First-principles data

According to revTPSS, 2H-silicon carbide in P63mc (biaxially strained by +1.6% in the (10-10) plane) has an average electron effective mass of 0.35 m_0. Measurements on unstrained SiC (alpha, wurtzite, P63mc) find an electron mass of 0.6 m_e (300 K).
According to PBEsol, Zn3MgS3Se in R3m (uniaxial [1-100] strain of +1%) has an average electron effective mass of 0.16 m_0.